{"compound": "Ti2Sc2SbAs", "space_group": "No. 107", "method": "r2SCAN", "Sb NQCC (absolute value) [MHz]": 60.4, "frequency of the uppermost Sb NQR line [MHz]": 18.1, "EFG tensor eigenvalue Vzz for As [×10²¹ V/m²]": 0.41, "asymmetry parameter η of the As EFG tensor": 0.68, "As NQCC (absolute value) [MHz]": 3.07, "frequency of the uppermost As NQR line [MHz]": 1.65}
{"compound": "InF3", "space_group": "Im-3", "method": "r2SCAN", "energy above the ground-state hull [meV per atom]": 7, "E_coh per atom [eV/atom]": 4.06, "mass per unit volume [g/cm³]": 4.44, "measured": "InF3 (R-3c): cohesive energy 4.31 eV per atom (heats of formation); InF3 (hexagonal, R-3c): density 4.39 g/cm³ (298 K)"}
{"compound": "ScAuOSe", "space_group": "No. 17", "method": "r2SCAN", "selenium 4p occupation number per atom": 4.6, "Se 4p-band center vs. VBM (occupied states) [eV]": -2.92}
{"compound": "YBa2O3Br", "space_group": "No. 129", "method": "r2SCAN", "m*_DOS (electrons) [m0]": 0.88, "electron effective density of states (Nc) at 300 K [per cm³]": 2.1e+19, "gap to the next-higher conduction band [eV]": 0.49, "hole effective mass [m0]": 1.8, "DOS effective mass m*_DOS (holes) [m0]": 3.9, "effective density of states at the valence band edge at 300 K [per cm³]": 1.9e+20}
{"compound": "Fe3B2", "space_group": "No. 127", "method": "HSE06", "computed band gap Eg [eV]": 0.0}
{"compound": "NASICON-type SrZr4P6O24", "method": "r2SCAN shifted to the HSE06 gap", "lowest photon energy with direct absorption coefficient α_dir ≥ 1 μm⁻¹ [eV]": 6.43, "computed absorption edge offset above Eg [eV]": 0.01, "lowest photon energy with direct absorption coefficient α_dir ≥ 10 μm⁻¹ [eV]": 6.58, "589 nm absorption coefficient due to k-conserving transitions [per μm]": 0.00, "ideal PCE at 0.5 μm absorber thickness (direct transitions only) [%]": 0.0}
{"compound": "LaRh6Sb4", "space_group": "P-6m2", "method": "r2SCAN", "ΔHf [eV/atom]": -0.7}
{"compound": "Zr(H2PO4)(PO4)·2H2O", "space_group": "No. 4", "method": "r2SCAN+rVV10", "mean net atomic charge of Zr from Bader analysis [e]": 2.83, "mean net atomic charge of H from Bader analysis [e]": 0.64, "mean net atomic charge of P from Bader analysis [e]": 3.91, "mean net atomic charge of O from Bader analysis [e]": -1.45}
{"compound": "GaV3Hf2", "space_group": "No. 166", "method": "r2SCAN", "hafnium 5d occupation number per atom": 3.0, "mean energy of the filled hafnium 5d states measured from the Fermi level [eV]": -1.56, "vanadium 3d occupation number per atom": 3.9, "mean energy of the filled vanadium 3d states measured from the Fermi level [eV]": -1.34, "gallium 4s occupation number per atom": 1.2, "mean energy of the filled gallium 4s states measured from the Fermi level [eV]": -7.18}
{"compound": "Bi3Ag", "space_group": "No. 44", "method": "r2SCAN+rVV10", "silver 4d occupation number per atom": 9.8, "mean energy of the filled silver 4d states measured from the Fermi level [eV]": -5.16, "bismuth 6s occupation number per atom": 1.9, "mean energy of the filled bismuth 6s states measured from the Fermi level [eV]": -10.92, "bismuth 6p occupation number per atom": 3.2, "mean energy of the filled bismuth 6p states measured from the Fermi level [eV]": -2.82}
{"compound": "Co6MgAs2P2", "space_group": "No. 38", "method": "r2SCAN", "EFG tensor eigenvalue Vzz for Mg [×10²¹ V/m²]": 0.38, "asymmetry parameter η of the Mg EFG tensor": 0.56, "Mg NQCC (absolute value) [MHz]": 1.83, "frequency of the uppermost Mg NQR line [MHz]": 0.521, "EFG tensor eigenvalue Vzz for P [×10²¹ V/m²]": -3.52, "asymmetry parameter η of the P EFG tensor": 0.57}
{"compound": "Fe2Rb4S5", "space_group": "No. 2", "method": "r2SCAN+rVV10 shifted to the HSE06 gap", "principal refractive index at 589 nm (41° from b)": 2.13, "589 nm refractive index along an indicatrix axis inclined at 32° to a": 2.18, "n(589 nm) at 40° from c": 2.39}
{"compound": "Cu6AlSn", "space_group": "P-6m2", "method": "r2SCAN", "first-neighbor distance r(Cu–Cu) [Å]": 2.52, "nearest-neighbour bond length d(Cu–Al) [Å]": 2.62, "nearest-neighbour bond length d(Cu–Sn) [Å]": 2.67}
{"compound": "Li2BeBr4", "space_group": "I-42m", "method": "r2SCAN+rVV10", "average electron effective mass [m0]": 0.39}
{"compound": "Pd5Ni", "space_group": "No. 155", "method": "r2SCAN", "local magnetic moment on Ni [Bohr magnetons]": 1.21}
{"compound": "SnNi2Te3", "space_group": "No. 164", "method": "r2SCAN+rVV10", "average QTAIM atomic volume of Ni [Å3]": 13.3, "average QTAIM atomic volume of Sn [Å3]": 23.7, "average QTAIM atomic volume of Te [Å3]": 27.9}
{"compound": "V2RhS6", "space_group": "No. 12", "method": "r2SCAN+rVV10", "Rh 4d PDOS at EF (states/eV/Rh atom)": 0.46, "V 3d PDOS at EF (states/eV/V atom)": 0.80, "S 3p PDOS at EF (states/eV/S atom)": 0.20}
{"compound": "IrRb4F10", "space_group": "No. 87", "method": "r2SCAN", "net spin moment [μB per atom]": 0.1}
{"compound": "Sr2GaAl2", "space_group": "C2/m", "method": "r2SCAN", "volume [Å³ per atom]": 29}
{"compound": "Zn3AuPd4", "space_group": "No. 123", "method": "r2SCAN", "palladium 4d occupation number per atom": 9.5, "mean energy of the filled palladium 4d states measured from the Fermi level [eV]": -2.83, "gold 5d occupation number per atom": 9.8, "mean energy of the filled gold 5d states measured from the Fermi level [eV]": -4.32, "zinc 3d occupation number per atom": 10, "mean energy of the filled zinc 3d states measured from the Fermi level [eV]": -7.22}
{"compound": "InNaCs2Br4", "space_group": "No. 10", "method": "r2SCAN+rVV10", "energy separation between the two highest valence bands [eV]": 1.61}
{"compound": "CaZn6Si2", "space_group": "P4/mmm", "method": "r2SCAN", "spectral reflectance R(λ) at 450 nm [%]": 63, "spectral reflectance R(λ) at 550 nm [%]": 62, "spectral reflectance R(λ) at 633 nm [%]": 64, "spectral reflectance R(λ) at 650 nm [%]": 64}
{"compound": "Ta2C", "space_group": "No. 60", "method": "r2SCAN", "color coordinate L*": 75, "colour parameter a*": 2, "yellowness (b*)": 2, "chroma (C*ab)": 3}
{"compound": "U5Na7Si4O24", "space_group": "No. 2", "method": "r2SCAN+U", "electron effective mass me* along the a direction [m0]": 43}
{"compound": "PmHoO2Te", "space_group": "P21/m", "method": "r2SCAN shifted to the HSE06 gap", "remark": "4f levels left out", "computed absorption edge offset above Eg [eV]": 0.75, "lowest photon energy with direct absorption coefficient α_dir ≥ 10 μm⁻¹ [eV]": 3.84, "589 nm absorption coefficient due to k-conserving transitions [per μm]": 0.00, "ideal PCE at 0.5 μm absorber thickness (direct transitions only) [%]": 1.8}
{"compound": "TiEuO3Br", "space_group": "No. 12", "method": "r2SCAN shifted to the HSE06 gap", "n(589 nm) at 30° from c": 2.17, "refractive index for 589 nm light polarised parallel to the b-axis": 2.29, "589 nm refractive index along an indicatrix axis inclined at 14° to a": 2.32}
{"compound": "Ga2Rh3W", "space_group": "No. 123", "method": "r2SCAN", "C11 [GPa]": 431, "C12 [GPa]": 124, "C13 [GPa]": 208, "C33 [GPa]": 281, "C44 [GPa]": 132, "C66 [GPa]": 93.4}
{"compound": "La2CuTe4", "space_group": "P21", "method": "r2SCAN+rVV10", "La 5d PDOS at EF (states/eV/La atom)": 0.037, "La 4f PDOS at EF (states/eV/La atom)": 0.027, "Cu 3d PDOS at EF (states/eV/Cu atom)": 0.010, "Te 5s PDOS at EF (states/eV/Te atom)": 0.003, "Te 5p PDOS at EF (states/eV/Te atom)": 0.083}
{"compound": "CH3ClN4O4", "space_group": "No. 14", "method": "r2SCAN+rVV10", "m*_DOS (electrons) [m0]": 16, "electron effective density of states (Nc) at 300 K [per cm³]": 1.6e+21, "gap to the next-higher conduction band [eV]": 0.00, "hole effective mass [m0]": 16, "DOS effective mass m*_DOS (holes) [m0]": 23, "effective density of states at the valence band edge at 300 K [per cm³]": 2.8e+21}
{"compound": "Ga2Pd2Ca", "space_group": "No. 129", "method": "r2SCAN", "color coordinate L*": 88, "colour parameter a*": -2, "yellowness (b*)": 11, "chroma (C*ab)": 12}
{"compound": "Al2RhBa", "space_group": "No. 63", "method": "r2SCAN", "color coordinate L*": 74, "colour parameter a*": 3, "yellowness (b*)": 8, "chroma (C*ab)": 8}
{"compound": "GaZn2Mg2", "space_group": "No. 71", "method": "r2SCAN", "reflectance trough wavelength [nm]": 550, "reflectivity at the dip [%]": 69}